r2SCAN+U run on Mg₃CoO₄ (Cmmm) finished: volume = 9.4 Å^3/atom